S substituting for O (site 1 of 2) in Mg2ScNbO6 in R3 (1 in 24) was studied in SevenNet-l3i5 (machine-learned potential), where its substitution energy equals 4.1 eV.
Within rev-vdW-DF2, Si substituting for Mn in MnAl12 in Im-3 (1 in 4) is found to have a density of states within about 0.4 eV of the Fermi level of 0.398 states/eV per atom.
Cl6PuRb2(10-10) surface in P-3m1, trigonal (12.5 Å film) was studied in DFT-PBEsol, where its largest spin moment on one atom equals 3.934 μB.
Within DFT-r2SCAN, BaGaIrSr(11-20) surface in R3m, rhombohedral (8.7 Å film) is found to have a mean distance to the nearest neighbour of 2.746 Å, a distance between the film's outermost nuclei of 7.138 Å and a shortest distance between two atoms of 2.405 Å.
NiPd2Rh7 in C2, monoclinic was studied in DFT-PBEsol, where its net magnetic moment equals 0.1 μB/atom.
PtTaNbTe6 in Cm was studied in vdW-DF-C09, where its formation energy equals -0.3 eV/atom.
Within DFT-PBEsol, In6IrSSe2 in P1, triclinic is found to have a lattice constant a of 6.479 Å, a lattice constant b of 6.721 Å and a lattice constant c of 7.655 Å.
Ir substituting for Pt (IrPt) in LaLiPtSn in F-43m, cubic (1 in 8) was studied in r2SCAN+rVV10, where its substitution energy equals 1.3 eV.
RuYZn2(100) surface in I4/mmm, tetragonal (8.0 Å film) was studied in OFR2, where its density of states within about 0.2 eV of the Fermi level equals 0.668 states/eV per atom.
Within DFT-r2SCAN, CuGaHfSc(110) surface in F-43m, cubic (6.9 Å film) (remark: doubtful) is found to have a density of states within about 0.2 eV of the Fermi level of 0.550 states/eV per atom and a largest spin moment on one atom of 0.325 μB.
AlGaTi(001) surface in I41/amd, tetragonal (6.0 Å film) was studied in DFT-HSE06, where its work function equals 4.2 eV.
Ag3GaPd12 in P4/mmm, tetragonal was studied in DFT-r2SCAN, where its density of states within about 0.4 eV of the Fermi level equals 0.882 states/eV per atom.